{"compound": "cubic strontium bismuth oxide (Sr₄Bi₆O₁₉)", "space_group": "I23, #197", "method": "DFT-HSE06", "theoretical least direct gap [eV]": 1.47}
{"compound": "monoclinic Zr₂Y₂Ba₃Si₁₆N₂₈", "space_group": "Cm, #8", "method": "DFT-r2SCAN", "theoretical least direct gap [eV]": 2.96}